Calculated properties

DFT (PBEsol) gives a (110)-oriented surface of TiW₃ (Fm-3m) (8.9 Å slab) an electronic density of states near the Fermi level (within about 0.2 eV) of 0.903 states/eV per atom.
DFT (PBEsol) predicts that a (100)-oriented surface of Sc₄SbTe₃ (I4/mmm) (11.6 Å slab) has an electronic density of states near the Fermi level (within about 0.2 eV) of 0.641 states/eV per atom.
HSE06 hybrid DFT gives a (100)-oriented surface of marcasite-type NiSe₂ (Pnnm) (7.3 Å slab) an electronic density of states near the Fermi level (within about 0.2 eV) of 0.662 states/eV per atom.
HSE06 hybrid DFT gives the (110) surface of FeIr2Ni8 (C2/m) (3.4 Å film) an electronic density of states near the Fermi level (within about 0.2 eV) of 0.242 states/eV per atom, a spin polarization around the Fermi energy of -7.14 % and a largest atomic spin magnetic moment of 3.320 μ_B.
DFT (PBEsol) predicts that a (100)-oriented surface of CrRh (Cmmm) (11.4 Å slab) has an electronic density of states near the Fermi level (within about 0.2 eV) of 1.374 states/eV per atom.
optB88-vdW predicts that La₂AsSe (P4/mmm) has an electronic density of states near the Fermi level (within about 0.2 eV) of 0.350 states/eV per atom and an average vF of 7.350 10⁵ m/s.
DFT (PBEsol) gives a (110)-oriented surface of RhInBi (F-43m) (20.5 Å slab) an electronic density of states near the Fermi level (within about 0.2 eV) of 0.486 states/eV per atom.
N12 gives a slab cut parallel to the (101) plane of CaY₄Pt₅ (~10 Å thick ({510} of the parent cubic lattice), outermost Pt replaced by Au) an electronic density of states near the Fermi level (within about 0.2 eV) of 0.566 states/eV per atom.